Simulation summary

GaN(0001) with F:Ga(top) = 3:4 after 5.7 HF per nm² have adsorbed, 1.05 nm² cell by r²SCAN+rVV10 (remark: a rebuilt layer, which a real surface needn't reach; the polar slab has an unscreened field) → mean Bader charge before the modification (surface F bonded to 1 H of the added atoms) -0.76 e, mean Bader charge after the modification (surface F bonded to 1 H of the added atoms) -0.74 e, mean length of the intact back bonds to Ga before the modification (surface F bonded to 1 H of the added atoms) 1.956 Å, mean length of the intact back bonds to Ga after the modification (surface F bonded to 1 H of the added atoms) 1.930 Å
initially bare 4H-SiC(11-20), after adsorbing 0.9 HF per nm², 1.07 nm² cell by r²SCAN+rVV10 → mean Bader charge before the modification (surface C bonded to 1 H of the added atoms) -2.78 e, mean Bader charge after the modification (surface C bonded to 1 H of the added atoms) -2.20 e, mean length of the intact back bonds to Si before the modification (surface C bonded to 1 H of the added atoms) 1.799 Å, mean length of the intact back bonds to Si after the modification (surface C bonded to 1 H of the added atoms) 1.870 Å
O/H:Ge(100)-(2×1) (one H on every dimer atom, 3.1 O nm⁻²), 1.28 nm² cell by r²SCAN+rVV10 (remark: a rebuilt layer, which a real surface needn't reach) → mean Bader charge before the modification (surface Ge bonded to 2 O of the added atoms) 0.31 e, mean Bader charge after the modification (surface Ge bonded to 2 O of the added atoms) 1.23 e, mean length of the intact back bonds to Ge before the modification (surface Ge bonded to 2 O of the added atoms) 2.447 Å, mean length of the intact back bonds to Ge after the modification (surface Ge bonded to 2 O of the added atoms) 2.447 Å